According to rev-vdW-DF2, dissociation of adsorbed cyclo[CH2CHCHCHCH2CHCHCH] into cyclo[CCHCH2CHCHCHCH2CH]* and H* on Rh(111) (remark: not checked against measurements) has a ΔEr (each adsorbed species calculated separately) of 0.06 eV.

At the optB88-vdW//rev-vdW-DF2 level, the elementary step CH3N(CH3)NH* → N(CH3)2* + NH* on TiN(100) with mixed N/Ti termination (remark: not checked against measurements) shows a ΔEr (each adsorbed species calculated separately) of -0.56 eV.

According to rev-vdW-DF2, the reaction Mo(N(CH3)2)2* → Mo(CH3NCH2)(N(CH3)2)* + H* on Mo(111) (remark: this method puts whole depositions too far uphill) has a ΔEr (each adsorbed species calculated separately) of -0.17 eV.

At the optB88-vdW//rev-vdW-DF2 level, the reaction Ti(N(CH3)2)2* → Ti(CH3NCH2)(N(CH3)2)* + H* on Si-terminated C49-TiSi2(021) (axes a < c < b) (remark: this method puts whole depositions too far uphill) shows a ΔEr (each adsorbed species calculated separately) of 0.02 eV.

At the rev-vdW-DF2//r2SCAN+rVV10 level, the reaction [C6H5N]H* + Ru(dmpd)2 → [C6H5N]Ru(dmpd)* + Hdmpd (Ru(dmpd)2 = bis(2,4-dimethylpentadienyl)ruthenium) at a full inhibitor layer of aniline (bound by aniline → C6H6N* + ½ H2; 1.9 per nm²) on pristine Ru(0001) (A = 1.57 nm² per cell) (remark: not checked against measurements) shows a ΔE_rxn (separated reactants → adsorbed products) of 0.86 eV.

According to optB88-vdW//rev-vdW-DF2, CHCHCC* dissociation to CHCHC* + C* on β-Mo2N(001) (Mo/N termination) (remark: not checked against measurements) has a ΔEr (each adsorbed species calculated separately) of -0.25 eV.

According to optB88-vdW//rev-vdW-DF2, CH2N(CH2)CHCH* → CH2NCH2* + C2H2* on Ni-terminated δ-Ni2Si(100) (lattice parameters b < a < c) (remark: not checked against measurements) has a ΔEr (each adsorbed species calculated separately) of 0.05 eV.

According to PBE0-D3(BJ) on r2SCAN+rVV10 geometries, the reaction Si-O + H2O → Si-OH + H-O of one molecule with one Si-O bond in densified amorphous SiO2 (at one 1.64 Å bond picked for a low product, with the attacked Si bonded to 4 O, and the leaving O to 2 Si at an angle of 123° to the bond) (remark: the same calculation in r2SCAN+rVV10 missed its lab check on reaction energies; the glass is a bond-switching model) has an E(product) − E(empty glass) − E(free molecule) of -0.86 eV.

According to r2SCAN+rVV10, the reaction [C6H6N]* + AlMe2(OiPr) → Me* + [C6H6N]AlMe(OiPr) (AlMe2(OiPr) = isopropoxodimethylaluminium) at a full inhibitor layer of aniline (bound by aniline + OH* → C6H6N* + H2O; 4.5 per nm²) on amorphous Al2O3 with 7.2 OH per nm² (1.11 nm² cell) (remark: not checked against measurements; one patch of a glass that a learned potential made; the slab has a lower form) has a ΔE_rxn (separated reactants → adsorbed products) of -0.23 eV and an E(separated products) − E(separated reactants) of 0.58 eV.

At the ωB97M-V//r2SCAN+rVV10 level, the reaction N-H* + Si2H6 → N-SiH2(SiH3)* + H2 on amorphous Si2N2O substrate exposing 1.7 NH2, 3.4 OH and 3.4 NH sites per square nanometer (A = 1.18 nm² per cell) (remark: not checked against measurements; its edge-sharing tetrahedra may be unusually reactive; one patch of a glass that a learned potential made; the slab has a lower form) shows a ΔE_rxn (separated reactants → adsorbed products) of -0.46 eV and an E(separated products) − E(separated reactants) of -0.45 eV.

According to r2SCAN+rVV10, the etch step *WO2 + *Cl → WO2Cl(g) (the W is an adatom, and takes Cl from the terrace) on W(110) whose terrace holds 5.3 Cl atoms per nm² (surface area of 1.13 nm² per cell) (remark: not checked against measurements; the open-shell product is less sure) has a net reaction energy after product desorption of 5.37 eV, a desorption energy of the gaseous reaction product of 5.31 eV and a desorption energy of the gas-phase product from its most stable adsorbed configuration found of 5.60 eV.

At the optB88-vdW//rev-vdW-DF2 level, Al(N(CH3)2)Cl* → Al(N(CH3)2)* + Cl* on the Al/Ni-terminated NiAl(110) surface (remark: this method puts whole depositions too far uphill) shows a ΔEr (each adsorbed species calculated separately) of 1.04 eV.

At the rev-vdW-DF2//r2SCAN+rVV10 level, the reaction O-H* + Ru(EtCp)2 → O-Ru(EtCp)* + EtCpH (Ru(EtCp)2 = bis(ethylcyclopentadienyl)ruthenium) on amorphous TiO2 with 4.1 OH per nm² (1.46 nm² cell) (remark: not checked against measurements; one patch of a glass that a learned potential made) shows a ΔE_rxn (separated reactants → adsorbed products) of -0.21 eV, an E(separated products) − E(separated reactants) of 1.14 eV and a reaction energy for desorption of the gaseous product of 1.35 eV.

According to HSE06-D3(BJ)//r2SCAN+rVV10, the reaction O-H* + O-HfCl3* → (O)2HfCl2* + HCl (later ligand exchange; following O-H* + HfCl4 → O-HfCl3* + HCl; the grafted Hf is bonded to two O and one OH of the surface; one surface proton has also moved) on hydroxylated m-HfO2(001) with 7.6 bridging OH groups per nm² (A = 1.06 nm² per surface cell) (remark: not checked against measurements) has a reaction energy to separated products at the most favorable site found of 1.61 eV.

According to rev-vdW-DF2, the conversion of RhCl(PF3)2* + H* to Rh(PF3)2* + HCl* on the Si-terminated (011) slab of RhSi in the MnP structure (unit cell with b < a < c) (remark: this method puts whole depositions too far uphill) has a ΔEr (each adsorbed species calculated separately) of 0.73 eV.

According to optB88-vdW//rev-vdW-DF2, the reaction IrCp(CO)2* + O* → Ir(CO)2* + cyclo[CH(O)CHCHCHCH]* on Ir(111) (remark: this method puts whole depositions too far uphill) has a ΔEr (each adsorbed species calculated separately) of 0.17 eV.

At the r2SCAN+rVV10//rev-vdW-DF2 level, SiBr3N(CH3)2(ads) → SiBr2N(CH3)2(ads) + Br(ads) on hexagonal MoSi2(10-11) (Si termination) (remark: not checked against measurements; the surface itself rearranges) shows a ΔEr (each adsorbed species calculated separately) of -1.51 eV.

According to ωB97M-V//r2SCAN+rVV10, the reaction Ge-H* + SiH2Cl2 → Ge-Cl* + SiH3Cl on H/Si0.5Ge0.5(100)-(2×1) (two H per dimer, one on each atom) (A = 1.22 nm² per cell) (remark: not checked against measurements; one random arrangement of the alloy) has a ΔE_rxn (separated reactants → adsorbed products) of -0.13 eV, an E(separated products) − E(separated reactants) of 0.19 eV and a reaction energy for desorption of the gaseous product of 0.31 eV.

At the RPBE//rev-vdW-DF2 level, the reaction HI* → H* + I* on Ni/Si-terminated NiSi(010) (axes b < a < c) (remark: not checked against measurements) shows a ΔEr (each adsorbed species calculated separately) of -1.49 eV.

At the RPBE//rev-vdW-DF2 level, the surface reaction Me-amd(ads) + H2O2(ads) → HMe-amd(ads) + OOH(ads) on Cu(111) (HMe-amd: N,N'-dimethylacetamidine, Me-amd: N,N'-dimethylacetamidinate) (remark: not checked against measurements) shows a ΔEr (each adsorbed species calculated separately) of -0.02 eV.

At the r2SCAN+rVV10//rev-vdW-DF2 level, the reaction SiCl3* → SiCl2* + Cl* on Si-terminated NiSi2(111) (remark: not checked against measurements) shows a ΔEr (each adsorbed species calculated separately) of 0.15 eV.

At the optB88-vdW//rev-vdW-DF2 level, SiH2I_ads → SiHI_ads + H_ads on silicon-terminated TaSi2(10-12) (remark: not checked against measurements) shows a ΔEr (each adsorbed species calculated separately) of -0.19 eV.

At the RPBE//rev-vdW-DF2 level, the reaction CoO(iPr-amd)* → CoO* + iPr-amd* on Co(0001) (iPr-amd: N,N'-diisopropylacetamidinate) (remark: this method puts whole depositions too far uphill) shows a ΔEr (each adsorbed species calculated separately) of 0.58 eV.

At the rev-vdW-DF2//r2SCAN+rVV10 level, the etch step F2(g) → 2 F (each on 1 Ni) (F2 breaking its F-F bond) on bare NiO(100) surface (surface area of 1.38 nm² per cell) (remark: not checked against measurements; no Hubbard U) shows an E(product) − E(separated reactants) of -4.71 eV.

According to rev-vdW-DF2, the reaction SiI* + H* → HI* + Si* on Si-terminated Mo3Si(110) (remark: not checked against measurements) has a ΔEr (each adsorbed species calculated separately) of 0.57 eV.

At the optB88-vdW//rev-vdW-DF2 level, the reaction H2* + I* → HI* + H* on Al-terminated θ-CuAl2(001) (remark: not checked against measurements) shows a ΔEr (each adsorbed species calculated separately) of 1.31 eV.